Simulation summary

InSeCl₇ [#1], 1 GPa
functional: MACE-MPA-0+D3(BJ) (machine-learned potential)
V/N: 27.2 Å3/atom

Fe4CoPd3B4 [Amm2]
functional: PET-OMat-S (machine-learned potential)
polycrystalline shear modulus in the Voigt-Reuss-Hill approximation: 55.56 GPa
Hill Young's modulus E_H: 152.6 GPa
Voigt-Reuss-Hill Poisson ratio ν_VRH: 0.374
longitudinal sound velocity v_l (polycrystalline): 5.640 km/s
polycrystalline transverse sound velocity: 2.533 km/s
θ_D from elastic constants: 390.9 K

PdTa [#129]
functional: vdW-DF3-opt1
bulk modulus: 223 GPa

NiPd₂Fe [#10], 12 GPa
functional: WC
average DOS within approximately ±0.2 eV of the Fermi level: 0.926 states/eV per atom
Fermi-surface average of v_F: 3.145 10⁵ m/s
electron spin polarization in an energy window around E_F: -69.14 %
maximum local spin moment: 3.012 Bohr magnetons

MnS [R-3m]
functional: DFT-PBEsol
density ρ: 4.531 g/cm^3
⟨d_NN⟩: 2.517 angstrom
a-axis length: 3.573 angstrom
unit-cell edge length c: 8.653 angstrom
average distance from the S site to its 6 nearest neighbors: 2.517 angstrom
measured: MnS (cubic, Fm-3m): density 3.99 g/cm³ (theoretical density)

Co₆WTi [#225]
functional: DFT-PBEsol
theoretical band-gap energy: 0.00 eV

InAuAgBa₂ [#44], uniaxial strain ∥ [010]: +2.4%, transverse dimensions constant
functional: DFT-PBEsol
average DOS within approximately ±0.2 eV of the Fermi level: 0.681 states/eV per atom
strain energy: 2.687 meV per atom
uniaxial stress (tension positive): 1.265 GPa

InGa2Sc3N6 [Amm2], +2% biaxial strain in the (001) plane, other dimensions held
functional: DFT-r2SCAN
⟨d_NN⟩: 2.069 angstrom
shortest N–neighbor distance in the first coordination shell: 1.987 angstrom
maximum first-shell N–neighbour separation r_max: 2.332 angstrom